Q: What does r²SCAN+rVV10 give for the reaction Ta(NMe2)5 → Ta(NMe2)4* + NMe2* (with further changes of bonds; Ta(NMe2)5 = pentakis(dimethylamido)tantalum) on Cu2O(100) model of the Cu native oxide, with 5.6 bridging OH sites per nm² (in-plane cell area 1.43 nm²) (remark: not checked against measurements; other bonds change too)?
A: The E(adsorbed products) − E(separated reactants), with the surface annealed is -2.03 eV.

Task: estimate the RPBE//rev-vdW-DF2 result for the reaction 2 NH* → NH2* + N* on Hf/N-terminated HfN(100) (remark: not checked against measurements; the program warned about an electronic state).
Answer: ΔE_rxn (species adsorbed separately) 0.72 eV

Task: estimate the optB88-vdW//rev-vdW-DF2 result for the elementary step CH3C(C)CHC(CH2)CH3* + * → CH3C(C)CHC(CH)CH3* + H* on Ru(0001) (remark: not checked against measurements).
Answer: ΔE_rxn (species adsorbed separately) -0.42 eV

Task: estimate the optB88-vdW//rev-vdW-DF2 result for the reaction CHCHC* → CHC* + CH* on Rh(111) (remark: not checked against measurements).
Answer: ΔE_rxn (species adsorbed separately) 0.00 eV

Task: estimate the HSE06-D3(BJ)//r²SCAN+rVV10 result for the reaction Ga (second layer) + Ge (top layer) → Ga (top layer) + Ge (second layer) (direct exchange between the top two layers; the two bonded atoms swap places directly, with no adatom or vacancy to help) on clean Ge(001)-2×1 (2.56 nm² cell) (remark: not checked against measurements).
Answer: energy change of the reaction -0.24 eV and E_rxn to the product, at the best site located -0.43 eV

Q: What does rev-vdW-DF2 give for the elementary step BHCl* + * → BH* + Cl* on Mo(110) (remark: not checked against measurements)?
A: The ΔE_rxn (species adsorbed separately) is -0.81 eV.

Q: What does optB88-vdW//rev-vdW-DF2 give for formation of cyclo[C(CH2CH3)CH2CH2CHCH]* and H* from cyclo[C(CH2CH3)CH2CH2CH2CH]* on the CoAl(110) facet with Al/Co termination (remark: not checked against measurements)?
A: The ΔE_rxn (species adsorbed separately) is -0.40 eV.

Q: What does rev-vdW-DF2 give for the IrSi(011) surface step from Ir(CH2CHCH2)3* + H* to Ir(CH2CHCH2)2* + CH3CHCH2* (terminating layer Si, crystal axes b < a < c) (remark: this method puts whole depositions too far uphill)?
A: The ΔE_rxn (species adsorbed separately) is -1.64 eV.

Task: estimate the r²SCAN+rVV10//rev-vdW-DF2 result for the reaction CN* → C* + N* on Si-terminated TiSi(210) (axes b < c < a) (remark: not checked against measurements; the surface itself rearranges).
Answer: ΔE_rxn (species adsorbed separately) -0.12 eV

Task: estimate the HSE06-D3(BJ)//r²SCAN+rVV10 result for the reaction Si-H* + aniline → Si-NHPh* + H2 on Si(110) covered by a monolayer of hydrogen (one atom bound to each uppermost Si) (in-plane cell area 1.25 nm²) (remark: not checked against measurements).
Answer: reaction energy before product desorption, relative to the separated reactants -0.49 eV, E(separated products) − E(separated reactants) -0.41 eV and gaseous product desorption energy 0.08 eV

Q: What does rev-vdW-DF2//r²SCAN+rVV10 give for the reaction MoF6 → MoF5* + F* (dissociative adsorption) on monoclinic-phase HfO2(-111) with no adsorbates (in-plane supercell area 1.31 nm²) (remark: not checked against measurements; a further reaction gives a lower product)?
A: The overall reaction energy, from the separated reactants to the product is -2.71 eV.

Task: estimate the rev-vdW-DF2//r²SCAN+rVV10 result for the reaction [C2H3O2]* + MoO2Br2 → Br* + [C2H3O2]MoO2Br at a full inhibitor layer of acetic acid (bound by AcOH + OH* → C2H3O2* + H2O; 3.4 per nm²) on amorphous SiO2 surface bearing 4.1 OH groups per nm² (in-plane cell area 1.45 nm²) (remark: not checked against measurements; one patch of a glass that a learned potential made; the slab has a lower form).
Answer: E(separated products) − E(separated reactants) 0.69 eV

Q: What does RPBE//rev-vdW-DF2 give for surface decomposition of SiH3F* to SiH3* + F* on the Si termination of CoSi2(111) (remark: not checked against measurements)?
A: The ΔE_rxn (species adsorbed separately) is -0.42 eV.

Task: estimate the ωB97M-V//r²SCAN+rVV10 result for the ligand transfer F* + BBr3 → Br* + BFBr2, which hands Br to a top Ga atom (originally bonded to 3 F and 2 O) on fluorinated β-Ga2O3(010), θ(F) = 11.6 nm⁻² (1.37 nm² slab cell) (remark: not checked against measurements; the ligand ends on another atom; the surface is metastable, as it has a lower form).
Answer: energy of reaction between the separated reactants and the separated products -1.23 eV

Q: What does rev-vdW-DF2 give for the reaction (Cp)* → CHCHCHCHCH* on Ni-terminated δ-Ni2Si(100) (axes b < a < c) (remark: not checked against measurements)?
A: The ΔE_rxn (species adsorbed separately) is 0.86 eV.

Q: What does rev-vdW-DF2 give for SiFN(CH3)2(a) → SiN(CH3)2(a) + F(a) on the (110) face of CsCl-prototype RuSi terminated by both Ru and Si (remark: not checked against measurements)?
A: The ΔE_rxn (species adsorbed separately) is 0.76 eV.

Q: What does rev-vdW-DF2 give for the reaction Ir(EtCp)(CO)2* → Ir(EtCp)(CO)* + CO* on Ir(111) (remark: this method puts whole depositions too far uphill)?
A: The ΔE_rxn (species adsorbed separately) is -0.57 eV.

Task: estimate the RPBE//r²SCAN+rVV10 result for the etch step *WO2 + *Cl → WO2Cl(g) (the W is an adatom, and takes Cl from the terrace) on Cl-covered W(110) (0.9 Cl atoms per nm² on the terrace) (1.13 nm² slab cell) (remark: not checked against measurements; the open-shell product is less sure).
Answer: energy of reaction with the products at infinite separation 4.28 eV, energy change on desorption of the gaseous product 3.53 eV and energy to desorb the gaseous product from its lowest-energy adsorbed form found 3.89 eV

Task: estimate the RPBE//rev-vdW-DF2 result for the reaction CH3CNCH3* → CH3CNCH2* + H* on Al-terminated θ-CuAl2(001) (remark: not checked against measurements).
Answer: ΔE_rxn (species adsorbed separately) 0.30 eV

Task: estimate the ωB97M-V//r²SCAN+rVV10 result for the reaction N-H* + SiH3Me → N-SiH2Me* + H2 (SiH3Me = methylsilane) on amorphous Si2N2O with surface coverages of 1.7 nm⁻² for NH2, 3.4 nm⁻² for OH and 3.4 nm⁻² for NH (in-plane cell area 1.18 nm²) (remark: not checked against measurements; its edge-sharing tetrahedra may be unusually reactive; one patch of a glass that a learned potential made; the slab has a lower form).
Answer: reaction energy before product desorption, relative to the separated reactants -0.62 eV, E(separated products) − E(separated reactants) -0.56 eV and gaseous product desorption energy 0.06 eV

Task: estimate the HSE06-D3(BJ)//r²SCAN+rVV10 result for the reaction N-H* + MoCl5 → N-MoCl4* + HCl at a full inhibitor layer of 1,2-ethanedithiol (bound by ethanedithiol + NH2* → C2H5S2* + NH3; 3.4 per nm²), less one molecule per cell, on amorphous Si3N4 with 4.3 NH2 and 4.3 NH per nm² (1.16 nm² cell) (remark: not checked against measurements; its edge-sharing tetrahedra may be unusually reactive; one patch of a glass that a learned potential made; the reference layer relaxed to a lower form; the slab has a lower form).
Answer: reaction energy before product desorption, relative to the separated reactants -0.68 eV

Q: What does r²SCAN+rVV10//rev-vdW-DF2 give for surface decomposition of CH3F* to CH3* + F* on the Al termination of Al3Ti(110) (remark: not checked against measurements)?
A: The ΔE_rxn (species adsorbed separately) is -1.91 eV.

Task: estimate the HSE06-D3(BJ)//r²SCAN+rVV10 result for the reaction [C6H5N]H* + Ru(EtCp)2 → [C6H5N]Ru(EtCp)* + EtCpH (Ru(EtCp)2 = bis(ethylcyclopentadienyl)ruthenium) at a full inhibitor layer of aniline (bound by aniline + OH* → C6H6N* + H2O; 2.7 per nm²) on amorphous TiO2 surface bearing 4.1 OH groups per nm² (in-plane cell area 1.46 nm²) (remark: not checked against measurements; one patch of a glass that a learned potential made).
Answer: reaction energy before product desorption, relative to the separated reactants 0.59 eV

Q: What does HSE06-D3(BJ)//r²SCAN+rVV10 give for the etch step *Al + *NH2 + HCl(g) → *Al-Cl + NH3(g) (HCl turning NH2 into NH3) on AlN(10-10), with one NH2 on each top Al and one H on each top N (0.93 nm² cell) (remark: not checked against measurements)?
A: The net energy change from isolated reactants to isolated products is -0.97 eV and the reaction energy E_rxn (separated reactants to separated products, best of the sites sampled) is -1.09 eV.

Q: What does rev-vdW-DF2 give for scission of surface-bound SiCl2CH3 into surface-bound CH3 and SiCl2 on Co(0001) (remark: not checked against measurements)?
A: The ΔE_rxn (species adsorbed separately) is 0.18 eV.

Q: What does rev-vdW-DF2 give for the reaction Al(MeCp)(CH3)2* → Al(MeCp)(CH3)* + CH3* on Al/Sc-terminated Al3Sc(111) (remark: this method puts whole depositions too far uphill)?
A: The ΔE_rxn (species adsorbed separately) is 0.00 eV.

Task: estimate the r²SCAN+rVV10 result for the reaction Si-O + NH3 → Si-NH2 + H-O of one molecule with one Si-O bond in SiOₓ glass (x = 1.75, simulated as Si40O70) (one scissile bond of 1.63 Å selected for a low-lying transition state, with 4 O around the target Si and 2 Si around the leaving O, whose other bond is at 140° to it) (remark: this method missed its lab check on reaction energies; the glass is a bond-switching model).
Answer: energy of reaction from the separated gas molecule and glass, negative when energetically favored -0.03 eV

Task: estimate the RPBE//r²SCAN+rVV10 result for the reaction In(CH3)3(g) → In(CH3)2* + CH3* (dissociative adsorption; In(CH3)2 goes to the As atom and CH3 to the Al atom) at two bonded surface atoms (bare Al and bare As) on AlAs(110) surface without adsorbates (in-plane supercell area 1.36 nm²) (remark: not checked against measurements).
Answer: overall reaction energy, from the separated reactants to the product -0.72 eV

Task: estimate the rev-vdW-DF2 on r²SCAN+rVV10 geometries result for the reaction Hf-N + HF → Hf-F + H-N of one molecule with one Hf-N bond in amorphous Hf2Si2O5N2 (at one 2.21 Å bond picked for a low transition state, with the attacked Hf bonded to 3 O and 4 N, and the leaving N to 2 Si and 2 Hf at angles of 94°, 94° and 142° to the bond) (remark: the same calculation in r2SCAN+rVV10 missed its lab check on reaction energies; a learned potential made the glass; other bonds change too; the search is unsure in glasses with a metal; the molecule splits at another bond first; the attacked bond doesn't fully break).
Answer: energy of reaction from the separated gas molecule and glass, negative when energetically favored -1.16 eV

Q: What does RPBE//rev-vdW-DF2 give for surface decomposition of Al(CH3)2F* to Al(CH3)2* + F* on the Al termination of Al3Ta(110) (remark: this method puts whole depositions too far uphill)?
A: The ΔE_rxn (species adsorbed separately) is 0.57 eV.

Task: estimate the r²SCAN+rVV10 result for the reaction O-H* + Hf(NMe2)4 → O-Hf(NMe2)3* + HNMe2 (Hf(NMe2)4 = tetrakis(dimethylamido)hafnium) at a full inhibitor layer of acetic acid (bound by AcOH + OH* → C2H3O2* + H2O; 5.4 per nm²), less one molecule per cell, on amorphous Al2O3 surface bearing 7.2 OH groups per nm² (in-plane cell area 1.11 nm²) (remark: not checked against measurements; one patch of a glass that a learned potential made; the reference layer relaxed to a lower form; the slab has a lower form).
Answer: E(separated products) − E(separated reactants) 0.21 eV

Q: What does rev-vdW-DF2 give for the NiSi(010) surface step SiCl2(ad) → SiCl(ad) + Cl(ad) (Ni/Si-terminated, cell edges b < a < c) (remark: not checked against measurements)?
A: The ΔE_rxn (species adsorbed separately) is -0.34 eV.